DFT results

interstitial molecular H<sub>2</sub> in amorphous Ga<sub>2</sub>O<sub>3</sub>, mean across sites adjacent to voids
functional: HISS + transition-state theory with r²SCAN prefactors
remark: a learned potential made the glass; not checked against measurements
log10(Γ/s⁻¹) for H<sub>2</sub> site-to-site hopping via the lowest barrier, q = 0, T = 100 °C: -7.8
log10(Γ/s⁻¹) for H<sub>2</sub> site-to-site hopping via the lowest barrier, q = 0, T = 250 °C: -2.2
log10(Γ/s⁻¹) for H<sub>2</sub> site-to-site hopping via the lowest barrier, q = 0, T = 400 °C: 0.9

interstitial H in amorphous InGaZnO4 of low density (5.53 g/cm³), mean over sites
functional: HSE06 (relaxed in HSE06) + transition-state theory with r²SCAN prefactors
remark: a learned potential made the glass; not checked against measurements
base-10 logarithm of the transition-state-theory rate (per second) of the lowest-barrier proton migration step to another O, q = +1, 100 °C: 5.0
base-10 logarithm of the transition-state-theory rate (per second) of the lowest-barrier proton migration step to another O, q = +1, 250 °C: 7.2
base-10 logarithm of the transition-state-theory rate (per second) of the lowest-barrier proton migration step to another O, q = +1, 400 °C: 8.4

O vacancy capturing one H in amorphous In-Ga-O (In:Ga = 1:5), site mean
functional: HSE06 (relaxed in HSE06) + transition-state theory with r²SCAN prefactors
remark: a learned potential made the glass; not checked against measurements
log10 of the hop rate (s⁻¹) for the lowest-barrier H jump between metal atoms, charge state +1, 100 °C: -6.5
log10 of the hop rate (s⁻¹) for the lowest-barrier H jump between metal atoms, charge state +1, 250 °C: -0.9
log10 of the hop rate (s⁻¹) for the lowest-barrier H jump between metal atoms, charge state +1, 400 °C: 2.2

O vacancy holding two H in amorphous In-Ga-Zn oxide (In:Ga:Zn = 2:1:1), site mean
functional: HSE06 + transition-state theory with r²SCAN prefactors
remark: a learned potential made the glass; not checked against measurements
log10 hop frequency per second over the lowest barrier taking two H bonded to metals to one H bonded to a metal plus a hydroxyl, charge 0, 100 °C: 1.0
log10 hop frequency per second over the lowest barrier taking two H bonded to metals to one H bonded to a metal plus a hydroxyl, charge 0, 250 °C: 4.4
log10 hop frequency per second over the lowest barrier taking two H bonded to metals to one H bonded to a metal plus a hydroxyl, charge 0, 400 °C: 6.4

interstitial H in amorphous In-Ga-Zn oxide (In:Ga:Zn = 5:1:3), mean over sites
functional: DD-PBE0 + transition-state theory with r²SCAN prefactors
remark: a learned potential made the glass; not checked against measurements; only 4 of 24 sites gave a value; in r2SCAN it would probably ionise first at some sites; a larger cell would probably lower r2SCAN's barrier at most sites
log10 hopping rate [s⁻¹], metal-bound H to OH, lowest-E<sub>a</sub> hop, charge state -1, 100 °C: 1.1
log10 hopping rate [s⁻¹], metal-bound H to OH, lowest-E<sub>a</sub> hop, charge state -1, 250 °C: 4.5
log10 hopping rate [s⁻¹], metal-bound H to OH, lowest-E<sub>a</sub> hop, charge state -1, 400 °C: 6.5

an interstitial H2 molecule in amorphous In-Zn oxide (In:Zn = 5:1), mean over sites beside voids
functional: DD-PBE0 + transition-state theory with r²SCAN prefactors
remark: a learned potential made the glass; not checked against measurements
log10 of the per-second rate, lowest barrier, for H<sub>2</sub> → metal-site H + hydroxyl at charge 0 and 100 °C: 4.0
log10 of the per-second rate, lowest barrier, for H<sub>2</sub> → metal-site H + hydroxyl at charge 0 and 250 °C: 6.4
log10 of the per-second rate, lowest barrier, for H<sub>2</sub> → metal-site H + hydroxyl at charge 0 and 400 °C: 7.8

an O vacancy holding two H in amorphous In-Ga-Zn oxide (In:Ga:Zn = 2:1:3), mean over sites
functional: DD-PBE0 + transition-state theory with r²SCAN prefactors
remark: a learned potential made the glass; not checked against measurements
log10 of the hop rate (s⁻¹) for the lowest-barrier H jump between metal atoms, charge state 0, 100 °C: 2.1
log10 of the hop rate (s⁻¹) for the lowest-barrier H jump between metal atoms, charge state 0, 250 °C: 5.2
log10 of the hop rate (s⁻¹) for the lowest-barrier H jump between metal atoms, charge state 0, 400 °C: 7.0

an O vacancy in amorphous Ga-Zn oxide (Ga:Zn = 2:1), mean over sites
functional: HISS + transition-state theory with r²SCAN prefactors
remark: a learned potential made the glass; not checked against measurements
log₁₀ Γ<sub>v</sub> (Γ<sub>v</sub> in s⁻¹), minimum-barrier vacancy hop, charge +2, T = 100 °C: 1.1
log₁₀ Γ<sub>v</sub> (Γ<sub>v</sub> in s⁻¹), minimum-barrier vacancy hop, charge +2, T = 250 °C: 4.6
log₁₀ Γ<sub>v</sub> (Γ<sub>v</sub> in s⁻¹), minimum-barrier vacancy hop, charge +2, T = 400 °C: 6.5

molecular H<sub>2</sub> interstitial defect in amorphous InZnO (In/Zn = 2/1), mean across sites adjacent to voids
functional: HISS + transition-state theory with r²SCAN prefactors
remark: a learned potential made the glass; not checked against measurements; only 4 of 8 sites gave a value
log10 of the lowest-barrier hop's rate per second (charge 0, from one H on metal and a hydroxyl to H2, at 100 °C): 3.7
log10 of the lowest-barrier hop's rate per second (charge 0, from one H on metal and a hydroxyl to H2, at 250 °C): 6.4
log10 of the lowest-barrier hop's rate per second (charge 0, from one H on metal and a hydroxyl to H2, at 400 °C): 7.9

V_OH defect (one H inside an O vacancy) in a-In-Ga-Zn-O with In:Ga:Zn = 1:3:6, site mean
functional: DD-PBE0 + transition-state theory with r²SCAN prefactors
remark: a learned potential made the glass; not checked against measurements
log10 hopping rate [s⁻¹], metal-bound H to OH, lowest-E<sub>a</sub> hop, charge state +1, 100 °C: -3.6
log10 hopping rate [s⁻¹], metal-bound H to OH, lowest-E<sub>a</sub> hop, charge state +1, 250 °C: 1.1
log10 hopping rate [s⁻¹], metal-bound H to OH, lowest-E<sub>a</sub> hop, charge state +1, 400 °C: 3.8

H interstitial in amorphous In-Ga-Zn-O (In:Ga:Zn = 1:1:4), site mean
functional: DD-PBE0 + transition-state theory with r²SCAN prefactors
remark: a learned potential made the glass; not checked against measurements
base-10 logarithm of the transition-state-theory rate (per second) of the lowest-barrier proton migration step to another O, q = +1, 100 °C: 5.6
base-10 logarithm of the transition-state-theory rate (per second) of the lowest-barrier proton migration step to another O, q = +1, 250 °C: 7.8
base-10 logarithm of the transition-state-theory rate (per second) of the lowest-barrier proton migration step to another O, q = +1, 400 °C: 9.0

an O vacancy holding one H in amorphous In-Ga-Zn oxide (In:Ga:Zn = 3:2:1), mean over sites
functional: r²SCAN + transition-state theory
remark: a learned potential made the glass; not checked against measurements; in r2SCAN it would probably ionise first at some sites
log10 of the hop rate (s⁻¹) for the lowest-barrier H jump between metal atoms, charge state +1, 100 °C: -8.3
log10 of the hop rate (s⁻¹) for the lowest-barrier H jump between metal atoms, charge state +1, 250 °C: -2.1
log10 of the hop rate (s⁻¹) for the lowest-barrier H jump between metal atoms, charge state +1, 400 °C: 1.0

an O vacancy holding one H in amorphous In-Ga-Zn oxide (In:Ga:Zn = 1:3:2), mean over sites
functional: HISS + transition-state theory with r²SCAN prefactors
remark: a learned potential made the glass; not checked against measurements
log10 hopping rate [s⁻¹], metal-bound H to OH, lowest-E<sub>a</sub> hop, charge state +1, 100 °C: -5.4
log10 hopping rate [s⁻¹], metal-bound H to OH, lowest-E<sub>a</sub> hop, charge state +1, 250 °C: -0.1
log10 hopping rate [s⁻¹], metal-bound H to OH, lowest-E<sub>a</sub> hop, charge state +1, 400 °C: 2.9

H interstitial in amorphous In-Ga-Zn-O (In:Ga:Zn = 3:1:2), site mean
functional: HSE06 (relaxed in HSE06) + transition-state theory with r²SCAN prefactors
remark: a learned potential made the glass; not checked against measurements
base-10 logarithm of the transition-state-theory rate (per second) of the lowest-barrier proton migration step to another O, q = +1, 100 °C: 4.3
base-10 logarithm of the transition-state-theory rate (per second) of the lowest-barrier proton migration step to another O, q = +1, 250 °C: 6.7
base-10 logarithm of the transition-state-theory rate (per second) of the lowest-barrier proton migration step to another O, q = +1, 400 °C: 8.1

oxygen vacancy in amorphous indium–gallium–zinc oxide (In:Ga:Zn atomic ratio 10:1:1), site mean
functional: DD-PBE0 + transition-state theory with r²SCAN prefactors
remark: a learned potential made the glass; not checked against measurements
log₁₀ Γ<sub>v</sub> (Γ<sub>v</sub> in s⁻¹), minimum-barrier vacancy hop, charge +2, T = 100 °C: 6.3
log₁₀ Γ<sub>v</sub> (Γ<sub>v</sub> in s⁻¹), minimum-barrier vacancy hop, charge +2, T = 250 °C: 8.2
log₁₀ Γ<sub>v</sub> (Γ<sub>v</sub> in s⁻¹), minimum-barrier vacancy hop, charge +2, T = 400 °C: 9.3

oxygen vacancy in amorphous indium–gallium–zinc oxide (In:Ga:Zn atomic ratio 5:1:6), site mean
functional: DD-PBE0 + transition-state theory with r²SCAN prefactors
remark: a learned potential made the glass; not checked against measurements; only 10 of 28 sites gave a value; in r2SCAN it would probably ionise first at most sites; a larger cell would probably lower r2SCAN's barrier at most sites
log₁₀ Γ<sub>v</sub> (Γ<sub>v</sub> in s⁻¹), minimum-barrier vacancy hop, charge 0, T = 100 °C: -11.5
log₁₀ Γ<sub>v</sub> (Γ<sub>v</sub> in s⁻¹), minimum-barrier vacancy hop, charge 0, T = 250 °C: -4.2
log₁₀ Γ<sub>v</sub> (Γ<sub>v</sub> in s⁻¹), minimum-barrier vacancy hop, charge 0, T = 400 °C: -0.2

O vacancy holding two H in amorphous In-Ga oxide (In:Ga = 1:2), site mean
functional: HISS + transition-state theory with r²SCAN prefactors
remark: a learned potential made the glass; not checked against measurements; a larger cell would probably lower r2SCAN's barrier at some sites
common logarithm of the lowest-barrier rate per second for two H on metal sites combining into H<sub>2</sub>, q = 0, 100 °C: -14.8
common logarithm of the lowest-barrier rate per second for two H on metal sites combining into H<sub>2</sub>, q = 0, 250 °C: -6.5
common logarithm of the lowest-barrier rate per second for two H on metal sites combining into H<sub>2</sub>, q = 0, 400 °C: -1.9

H interstitial in amorphous In-Zn-O (In:Zn = 1:1), site mean
functional: DD-PBE0 + transition-state theory with r²SCAN prefactors
remark: a learned potential made the glass; not checked against measurements; only 6 of 28 sites gave a value; in r2SCAN it would probably ionise first at some sites; a larger cell would probably lower r2SCAN's barrier at most sites
log10 hopping rate [s⁻¹], metal-bound H to OH, lowest-E<sub>a</sub> hop, charge state -1, 100 °C: 2.1
log10 hopping rate [s⁻¹], metal-bound H to OH, lowest-E<sub>a</sub> hop, charge state -1, 250 °C: 5.2
log10 hopping rate [s⁻¹], metal-bound H to OH, lowest-E<sub>a</sub> hop, charge state -1, 400 °C: 7.0

H interstitial in amorphous In-Ga-O (In:Ga = 3:1), site mean
functional: HSE06 (relaxed in HSE06) + transition-state theory with r²SCAN prefactors
remark: a learned potential made the glass; not checked against measurements
base-10 logarithm of the transition-state-theory rate (per second) of the lowest-barrier proton migration step to another O, q = +1, 100 °C: 6.8
base-10 logarithm of the transition-state-theory rate (per second) of the lowest-barrier proton migration step to another O, q = +1, 250 °C: 8.3
base-10 logarithm of the transition-state-theory rate (per second) of the lowest-barrier proton migration step to another O, q = +1, 400 °C: 9.3

V_OH defect (one H inside an O vacancy) in a-In-Ga-Zn-O with In:Ga:Zn = 3:1:1, site mean
functional: HSE06 + transition-state theory with r²SCAN prefactors
remark: a learned potential made the glass; not checked against measurements; in r2SCAN it would probably ionise first at some sites
log10 of the hop rate (s⁻¹) for the lowest-barrier H jump between metal atoms, charge state +1, 100 °C: -5.4
log10 of the hop rate (s⁻¹) for the lowest-barrier H jump between metal atoms, charge state +1, 250 °C: -0.1
log10 of the hop rate (s⁻¹) for the lowest-barrier H jump between metal atoms, charge state +1, 400 °C: 2.9

an O vacancy holding one H in amorphous In2O3, mean over sites
functional: DD-PBE0 + transition-state theory with r²SCAN prefactors
remark: a learned potential made the glass; not checked against measurements; in r2SCAN it would probably ionise first at some sites
log10 hopping rate [s⁻¹], metal-bound H to OH, lowest-E<sub>a</sub> hop, charge state +1, 100 °C: -2.4
log10 hopping rate [s⁻¹], metal-bound H to OH, lowest-E<sub>a</sub> hop, charge state +1, 250 °C: 2.0
log10 hopping rate [s⁻¹], metal-bound H to OH, lowest-E<sub>a</sub> hop, charge state +1, 400 °C: 4.5

an O vacancy holding two H in amorphous In-Ga-Zn oxide (In:Ga:Zn = 1:1:2), mean over sites
functional: HSE06 + transition-state theory with r²SCAN prefactors
remark: a learned potential made the glass; not checked against measurements; in r2SCAN it would probably ionise first at some sites
log10 hop frequency per second over the lowest barrier taking two H bonded to metals to one H bonded to a metal plus a hydroxyl, charge 0, 100 °C: -0.6
log10 hop frequency per second over the lowest barrier taking two H bonded to metals to one H bonded to a metal plus a hydroxyl, charge 0, 250 °C: 3.3
log10 hop frequency per second over the lowest barrier taking two H bonded to metals to one H bonded to a metal plus a hydroxyl, charge 0, 400 °C: 5.5

an O vacancy holding one H in amorphous In-Zn oxide (In:Zn = 1:2), mean over sites
functional: HSE06 + transition-state theory with r²SCAN prefactors
remark: a learned potential made the glass; not checked against measurements; in r2SCAN it would probably ionise first at some sites
log10 hopping rate [s⁻¹], metal-bound H to OH, lowest-E<sub>a</sub> hop, charge state +1, 100 °C: -3.2
log10 hopping rate [s⁻¹], metal-bound H to OH, lowest-E<sub>a</sub> hop, charge state +1, 250 °C: 1.5
log10 hopping rate [s⁻¹], metal-bound H to OH, lowest-E<sub>a</sub> hop, charge state +1, 400 °C: 4.1

O vacancy capturing one H in amorphous Ga-Zn-O (Ga:Zn = 1:5), site mean
functional: HSE06 + transition-state theory with r²SCAN prefactors
remark: a learned potential made the glass; not checked against measurements
log10 of the hop rate (s⁻¹) for the lowest-barrier H jump between metal atoms, charge state +1, 100 °C: -5.8
log10 of the hop rate (s⁻¹) for the lowest-barrier H jump between metal atoms, charge state +1, 250 °C: -0.3
log10 of the hop rate (s⁻¹) for the lowest-barrier H jump between metal atoms, charge state +1, 400 °C: 2.8